First-principles data

When LiAu3 [I4/mmm] is calculated with WC, the density of states within about 0.2 eV of the Fermi level is 0.226 states/eV per atom and the mean Fermi velocity is 10.99 10⁵ m/s.
When Ti5C2N3 [R-3m] (-1% biaxial strain in the (0001) plane) is calculated with DFT (LDA), the density of states within about 0.2 eV of the Fermi level is 0.303 states/eV per atom, the energy relative to the unstrained cell is 3.847 meV/atom and the mean in-plane stress, positive in tension is -6.769 GPa.
When Co3NiCu3In [P-6m2, hexagonal] is calculated with LDA (VWN), the density of states within about 0.2 eV of the Fermi level is 1.059 states/eV per atom, the spin polarisation near the Fermi level is -63.34 % and the largest spin moment on one atom is 1.368 μB.
We ran DFT (PBEsol) on Ni2CuAl2 [I4/mmm, tetragonal] (remark: doubtful) and found that its density of states within about 0.2 eV of the Fermi level is 0.413 states/eV per atom.
We ran DFT (r2SCAN) on CuCd4Sb3 [P-6m2] (at 1 GPa) and found that its density of states within about 0.2 eV of the Fermi level is 0.393 states/eV per atom.
We ran PW91 on LiTlGe [P63mc, hexagonal] and found that its density of states within about 0.2 eV of the Fermi level is 0.200 states/eV per atom.
When LaSb2As3 [P-6m2, hexagonal] is calculated with revPBE (remark: doubtful), the density of states within about 0.2 eV of the Fermi level is 0.341 states/eV per atom.
When InBNP [P3m1, trigonal] is calculated with DFT (LDA), the density of states within about 0.2 eV of the Fermi level is 0.221 states/eV per atom.
We ran DFT (PBE) on Hf2NbTa2C5 [Imm2, orthorhombic] (remark: doubtful: the k-mesh, or the interpolation on it, may be too coarse) and found that its density of states within about 0.2 eV of the Fermi level is 0.311 states/eV per atom.
When LaVO3 [Pm-3m] is calculated with TPSS (remark: not the ground state), the density of states within about 0.2 eV of the Fermi level is 0.629 states/eV per atom.
We ran DFT (PBE) on Ag2Te [F-43m] (at 2 GPa) (remark: doubtful: the average over energy may be far from the value at the Fermi level itself, and can even change the other way) and found that its density of states within about 0.2 eV of the Fermi level is 0.113 states/eV per atom.
We ran WC on Nb3W3Al2 [Pmm2, orthorhombic] and found that its density of states within about 0.2 eV of the Fermi level is 0.891 states/eV per atom.
We ran DFT (PBEsol) on Au2O2Se [I4/mmm, tetragonal] (lattice fixed to that of Bi2O2Se) (remark: doubtful) and found that its density of states within about 0.2 eV of the Fermi level is 0.597 states/eV per atom.
When RuSi2 [I4/mmm, tetragonal] is calculated with DFT (PBEsol), the density of states within about 0.2 eV of the Fermi level is 0.615 states/eV per atom, the mean Fermi velocity is 4.894 10⁵ m/s and the energy relative to the fluorite structure is -19.30 meV/atom.
We ran DFT (PBE) on SnGa [Aem2, orthorhombic] and found that its density of states within about 0.2 eV of the Fermi level is 0.417 states/eV per atom.
When Nb2W3C2N3 [P-6m2, hexagonal] (ε_biax = +2% in the (0001) plane) is calculated with DFT (r2SCAN), the density of states within about 0.2 eV of the Fermi level is 0.241 states/eV per atom and the mean in-plane stress, positive in tension is 14.88 GPa.
We ran r²SCAN+SOC on ScRuGe2 [Fm-3m, cubic] and found that its density of states within about 0.2 eV of the Fermi level is 0.503 states/eV per atom and its mean Fermi velocity is 4.545 10⁵ m/s.
When LiCu2 [P6/mmm, hexagonal] is calculated with DFT (PBEsol), the density of states within about 0.2 eV of the Fermi level is 0.280 states/eV per atom and the mean Fermi velocity is 9.863 10⁵ m/s.
We ran DFT (LDA) on ordered Zr0.5Ti0.5Si [Pmn21, orthorhombic] (ε_biax = +2.4% in the (001) plane) and found that its density of states within about 0.2 eV of the Fermi level is 0.306 states/eV per atom.
When SnSi4C [P3m1, trigonal] (ε_biax = -1.6% in the (0001) plane) is calculated with SCAN, the density of states within about 0.2 eV of the Fermi level is 0.215 states/eV per atom.
We ran DFT (PBE) on PdO2 [P42/mnm, tetragonal] (pressure: 8 GPa) and found that its density of states within about 0.2 eV of the Fermi level is 0.776 states/eV per atom.
We ran r²SCAN+rVV10 on GaBBi2 [P3m1] (+1.6% biaxial strain in the (0001) plane, other dimensions held) and found that its density of states within about 0.2 eV of the Fermi level is 0.196 states/eV per atom.
We ran WC on δ′-NbN and found that its density of states within about 0.2 eV of the Fermi level is 0.201 states/eV per atom and its mean Fermi velocity is 4.733 10⁵ m/s.
We ran MS2 on Pb3Ge5 [Pm, monoclinic] and found that its density of states within about 0.2 eV of the Fermi level is 0.290 states/eV per atom.